First-principles data

Calculations on amorphous Ta71Ge5Te24 oxide with r2SCAN+rVV10 (remark: a learned potential made the glass; this method failed its lab check; its conductivities tend to be low) yield a thermal conductivity at 100 K from Allen-Feldman theory of 0.324 W m⁻¹ K⁻¹, a thermal conductivity at 150 K from Allen-Feldman theory of 0.432 W m⁻¹ K⁻¹, a thermal conductivity at 200 K from Allen-Feldman theory of 0.510 W m⁻¹ K⁻¹, a thermal conductivity at 250 K from Allen-Feldman theory of 0.567 W m⁻¹ K⁻¹, a thermal conductivity at 400 K from Allen-Feldman theory of 0.666 W m⁻¹ K⁻¹ and a thermal conductivity at 500 K from Allen-Feldman theory of 0.699 W m⁻¹ K⁻¹.
With r2SCAN+rVV10, we obtain for a-TiO2–Ta2O5–ZrO2 (47.9 mol% TiO2, 22.7 mol% Ta2O5, 29.4 mol% ZrO2) (remark: a learned potential made the glass; this method failed its lab check; its conductivities tend to be low) a thermal conductivity at 600 K from Allen-Feldman theory of 1.03 W m⁻¹ K⁻¹.
Calculations on amorphous Ga51Ge29W20 oxide with r2SCAN+rVV10 (remark: a learned potential made the glass; the cells have voids; this method failed its lab check; its conductivities tend to be low) yield a thermal conductivity at 600 K from Allen-Feldman theory of 0.645 W m⁻¹ K⁻¹.
Calculations on a-C52H14Si34 (mass density 2.204 g cm⁻³) with r2SCAN+rVV10 (remark: a learned potential made the glass; this method failed its lab check; its conductivities tend to be low) yield a thermal conductivity at 100 K from Allen-Feldman theory of 0.375 W m⁻¹ K⁻¹, a thermal conductivity at 150 K from Allen-Feldman theory of 0.582 W m⁻¹ K⁻¹, a thermal conductivity at 200 K from Allen-Feldman theory of 0.730 W m⁻¹ K⁻¹, a thermal conductivity at 250 K from Allen-Feldman theory of 0.833 W m⁻¹ K⁻¹, a thermal conductivity at 400 K from Allen-Feldman theory of 0.995 W m⁻¹ K⁻¹ and a thermal conductivity at 500 K from Allen-Feldman theory of 1.04 W m⁻¹ K⁻¹.
With r2SCAN+rVV10, we obtain for a-Si0.73Y0.27O0.78N0.72 (remark: a learned potential made the glass; this method failed its lab check; its conductivities tend to be low) a thermal conductivity at 100 K from Allen-Feldman theory of 0.393 W m⁻¹ K⁻¹, a thermal conductivity at 150 K from Allen-Feldman theory of 0.579 W m⁻¹ K⁻¹, a thermal conductivity at 200 K from Allen-Feldman theory of 0.718 W m⁻¹ K⁻¹, a thermal conductivity at 250 K from Allen-Feldman theory of 0.821 W m⁻¹ K⁻¹, a thermal conductivity at 400 K from Allen-Feldman theory of 1.00 W m⁻¹ K⁻¹ and a thermal conductivity at 500 K from Allen-Feldman theory of 1.07 W m⁻¹ K⁻¹.
With r2SCAN+rVV10, we obtain for a-Ge31Sb11Te58 (at.%) (remark: a learned potential made the glass; this method failed its lab check; its conductivities tend to be low) a thermal conductivity at 100 K from Allen-Feldman theory of 0.152 W m⁻¹ K⁻¹, a thermal conductivity at 150 K from Allen-Feldman theory of 0.159 W m⁻¹ K⁻¹, a thermal conductivity at 200 K from Allen-Feldman theory of 0.161 W m⁻¹ K⁻¹, a thermal conductivity at 250 K from Allen-Feldman theory of 0.162 W m⁻¹ K⁻¹, a thermal conductivity at 400 K from Allen-Feldman theory of 0.163 W m⁻¹ K⁻¹ and a thermal conductivity at 500 K from Allen-Feldman theory of 0.164 W m⁻¹ K⁻¹.
With r2SCAN+rVV10, we obtain for a-In2O3–SiO2–SnO2 (43.9 mol% In2O3, 40.3 mol% SiO2, 15.8 mol% SnO2) (remark: a learned potential made the glass; this method failed its lab check; its conductivities tend to be low) a thermal conductivity at 600 K from Allen-Feldman theory of 0.715 W m⁻¹ K⁻¹.
Calculations on a-Ge30Sb37Se33 (at.%) with r2SCAN+rVV10 (remark: a learned potential made the glass; this method failed its lab check; its conductivities tend to be low) yield a thermal conductivity at 100 K from Allen-Feldman theory of 0.154 W m⁻¹ K⁻¹, a thermal conductivity at 150 K from Allen-Feldman theory of 0.162 W m⁻¹ K⁻¹, a thermal conductivity at 200 K from Allen-Feldman theory of 0.165 W m⁻¹ K⁻¹, a thermal conductivity at 250 K from Allen-Feldman theory of 0.167 W m⁻¹ K⁻¹, a thermal conductivity at 400 K from Allen-Feldman theory of 0.168 W m⁻¹ K⁻¹ and a thermal conductivity at 500 K from Allen-Feldman theory of 0.169 W m⁻¹ K⁻¹.
With r2SCAN+rVV10, we obtain for a-Al0.56Hf0.44O0.69N0.69 (remark: a learned potential made the glass; this method failed its lab check; its conductivities tend to be low) a thermal conductivity at 100 K from Allen-Feldman theory of 0.335 W m⁻¹ K⁻¹, a thermal conductivity at 150 K from Allen-Feldman theory of 0.491 W m⁻¹ K⁻¹, a thermal conductivity at 200 K from Allen-Feldman theory of 0.619 W m⁻¹ K⁻¹, a thermal conductivity at 250 K from Allen-Feldman theory of 0.719 W m⁻¹ K⁻¹, a thermal conductivity at 400 K from Allen-Feldman theory of 0.894 W m⁻¹ K⁻¹ and a thermal conductivity at 500 K from Allen-Feldman theory of 0.952 W m⁻¹ K⁻¹.
Calculations on a-Ge25Sb14Te6Se55 (at.%) with r2SCAN+rVV10 (remark: a learned potential made the glass; this method failed its lab check; its conductivities tend to be low) yield a thermal conductivity at 100 K from Allen-Feldman theory of 0.141 W m⁻¹ K⁻¹, a thermal conductivity at 150 K from Allen-Feldman theory of 0.150 W m⁻¹ K⁻¹, a thermal conductivity at 200 K from Allen-Feldman theory of 0.153 W m⁻¹ K⁻¹, a thermal conductivity at 250 K from Allen-Feldman theory of 0.155 W m⁻¹ K⁻¹, a thermal conductivity at 400 K from Allen-Feldman theory of 0.157 W m⁻¹ K⁻¹ and a thermal conductivity at 500 K from Allen-Feldman theory of 0.157 W m⁻¹ K⁻¹.
With r2SCAN+rVV10, we obtain for a-SnO2–Ga2O3–SiO2–ZnO (59 mol% SnO2, 15.6 mol% Ga2O3, 13.9 mol% SiO2, 11.6 mol% ZnO) (remark: a learned potential made the glass; this method failed its lab check; its conductivities tend to be low) a thermal conductivity at 600 K from Allen-Feldman theory of 0.887 W m⁻¹ K⁻¹.
With r2SCAN+rVV10, we obtain for a-ZnO–Ga2O3 (77.3 mol% ZnO, 22.7 mol% Ga2O3) (remark: a learned potential made the glass; this method failed its lab check; its conductivities tend to be low) a thermal conductivity at 600 K from Allen-Feldman theory of 0.854 W m⁻¹ K⁻¹.
Calculations on amorphous Sb25As5Te45S25 with r2SCAN+rVV10 (remark: a learned potential made the glass; this method failed its lab check; its conductivities tend to be low) yield a thermal conductivity at 600 K from Allen-Feldman theory of 0.154 W m⁻¹ K⁻¹.
With r2SCAN+rVV10, we obtain for a-As39Te61 (at.%) (remark: a learned potential made the glass; this method failed its lab check; its conductivities tend to be low) a thermal conductivity at 600 K from Allen-Feldman theory of 0.140 W m⁻¹ K⁻¹.
With r2SCAN+rVV10, we obtain for a-Si41N30B29 (mass density 2.800 g cm⁻³) (remark: a learned potential made the glass; this method failed its lab check; its conductivities tend to be low) a thermal conductivity at 100 K from Allen-Feldman theory of 0.442 W m⁻¹ K⁻¹, a thermal conductivity at 150 K from Allen-Feldman theory of 0.668 W m⁻¹ K⁻¹, a thermal conductivity at 200 K from Allen-Feldman theory of 0.825 W m⁻¹ K⁻¹, a thermal conductivity at 250 K from Allen-Feldman theory of 0.933 W m⁻¹ K⁻¹, a thermal conductivity at 400 K from Allen-Feldman theory of 1.10 W m⁻¹ K⁻¹ and a thermal conductivity at 500 K from Allen-Feldman theory of 1.16 W m⁻¹ K⁻¹.
With r2SCAN+rVV10, we obtain for a-SnO2–Ga2O3 (78 mol% SnO2, 22 mol% Ga2O3) (remark: a learned potential made the glass; this method failed its lab check; its conductivities tend to be low) a thermal conductivity at 600 K from Allen-Feldman theory of 0.978 W m⁻¹ K⁻¹.
With r2SCAN+rVV10, we obtain for amorphous Al68Mg32 oxide (remark: a learned potential made the glass; this method failed its lab check; its conductivities tend to be low) a thermal conductivity at 100 K from Allen-Feldman theory of 0.592 W m⁻¹ K⁻¹, a thermal conductivity at 150 K from Allen-Feldman theory of 0.934 W m⁻¹ K⁻¹, a thermal conductivity at 200 K from Allen-Feldman theory of 1.19 W m⁻¹ K⁻¹, a thermal conductivity at 250 K from Allen-Feldman theory of 1.37 W m⁻¹ K⁻¹, a thermal conductivity at 400 K from Allen-Feldman theory of 1.67 W m⁻¹ K⁻¹ and a thermal conductivity at 500 K from Allen-Feldman theory of 1.76 W m⁻¹ K⁻¹.
Calculations on a-ZrO2–Al2O3 (80.2 mol% ZrO2, 19.8 mol% Al2O3) with r2SCAN+rVV10 (remark: a learned potential made the glass; this method failed its lab check; its conductivities tend to be low) yield a thermal conductivity at 100 K from Allen-Feldman theory of 0.476 W m⁻¹ K⁻¹, a thermal conductivity at 150 K from Allen-Feldman theory of 0.696 W m⁻¹ K⁻¹, a thermal conductivity at 200 K from Allen-Feldman theory of 0.860 W m⁻¹ K⁻¹, a thermal conductivity at 250 K from Allen-Feldman theory of 0.978 W m⁻¹ K⁻¹, a thermal conductivity at 400 K from Allen-Feldman theory of 1.17 W m⁻¹ K⁻¹ and a thermal conductivity at 500 K from Allen-Feldman theory of 1.23 W m⁻¹ K⁻¹.
With r2SCAN+rVV10, we obtain for amorphous Si74Y15Ge11 oxide (remark: a learned potential made the glass; this method failed its lab check; its conductivities tend to be low) a thermal conductivity at 600 K from Allen-Feldman theory of 0.902 W m⁻¹ K⁻¹.
With r2SCAN+rVV10, we obtain for a-GeO2–Ta2O5 (75 mol% GeO2, 25 mol% Ta2O5) (remark: a learned potential made the glass; this method failed its lab check; its conductivities tend to be low) a thermal conductivity at 600 K from Allen-Feldman theory of 0.668 W m⁻¹ K⁻¹.
With r2SCAN+rVV10, we obtain for a-Zr0.87Sc0.13O0.79N0.76 (remark: a learned potential made the glass; this method failed its lab check; its conductivities tend to be low) a thermal conductivity at 600 K from Allen-Feldman theory of 1.14 W m⁻¹ K⁻¹.
With r2SCAN+rVV10, we obtain for a-Ta2O5–TiO2–La2O3–Nb2O5 (40.3 mol% Ta2O5, 38.7 mol% TiO2, 12.1 mol% La2O3, 8.9 mol% Nb2O5) (remark: a learned potential made the glass; this method failed its lab check; its conductivities tend to be low) a thermal conductivity at 600 K from Allen-Feldman theory of 0.868 W m⁻¹ K⁻¹.
With r2SCAN+rVV10, we obtain for amorphous In88Si6Zn6 oxide (remark: a learned potential made the glass; this method failed its lab check; its conductivities tend to be low) a thermal conductivity at 100 K from Allen-Feldman theory of 0.439 W m⁻¹ K⁻¹, a thermal conductivity at 150 K from Allen-Feldman theory of 0.570 W m⁻¹ K⁻¹, a thermal conductivity at 200 K from Allen-Feldman theory of 0.660 W m⁻¹ K⁻¹, a thermal conductivity at 250 K from Allen-Feldman theory of 0.720 W m⁻¹ K⁻¹, a thermal conductivity at 400 K from Allen-Feldman theory of 0.809 W m⁻¹ K⁻¹ and a thermal conductivity at 500 K from Allen-Feldman theory of 0.835 W m⁻¹ K⁻¹.
Calculations on a-Ge24As10Te42Se24 (at.%) with r2SCAN+rVV10 (remark: a learned potential made the glass; this method failed its lab check; its conductivities tend to be low) yield a thermal conductivity at 100 K from Allen-Feldman theory of 0.120 W m⁻¹ K⁻¹, a thermal conductivity at 150 K from Allen-Feldman theory of 0.125 W m⁻¹ K⁻¹, a thermal conductivity at 200 K from Allen-Feldman theory of 0.127 W m⁻¹ K⁻¹, a thermal conductivity at 250 K from Allen-Feldman theory of 0.128 W m⁻¹ K⁻¹, a thermal conductivity at 400 K from Allen-Feldman theory of 0.129 W m⁻¹ K⁻¹ and a thermal conductivity at 500 K from Allen-Feldman theory of 0.129 W m⁻¹ K⁻¹.